Simulation summary

RPBE//r2SCAN+rVV10 gives the reaction Ta-O-H* + TiCl4 → Ta-O-TiCl3* + HCl (next cycle's ligand exchange; following O-H* + TaCl5 → O-TaCl4* + HCl and then O-TaCl4* + H2O → O-TaCl3(OH)* + HCl and then O-TaCl3(OH)* + H2O → O-TaCl2(OH)2* + HCl and then O-TaCl2(OH)2* + H2O → O-TaCl(OH)3* + HCl and then O-TaCl(OH)3* + H2O → O-Ta(OH)4* + HCl; the grafted Ta is bonded to one O and one OH of the surface) on α-cristobalite SiO2(101) surface with 4.9 single silanol groups/nm² (calculated in a cell of 1.63 square nanometers) (remark: r2SCAN+rVV10 missed its lab check on barriers) an activation energy Ea measured from the adsorbed state of 0.78 eV, a relative energy of the TS (separated reactants = 0) of 0.67 eV and an Ea,rev (from adsorbed products) of 0.30 eV.

r2SCAN meta-GGA gives an O atom (neighbours Zn at 1.90 Å (which has 4 O), Zn at 1.95 Å (4 O), Zn at 1.97 Å (4 O), Zn at 2.10 Å (4 O); 3.32 Å from the defect) at an O vacancy with one H 2.2 Å away (charge 0; as H on metal; the missing O was bonded to 4 Zn; the metals nearest to the vacant site are Zn at 1.5 Å, Zn at 2.3 Å, Zn at 2.9 Å, Zn at 3.1 Å and Zn at 3.2 Å) in amorphous mixed oxide of indium, gallium and zinc in the atomic proportions 1:1:4 (remark: a learned potential made the glass; it may ionize in a larger cell; this form is never the stable one in HSE06) an integrated s spin density within the atom's PAW sphere of 0.005 electrons and a np↑ − np↓ within the atomic PAW sphere of 0.031 electrons.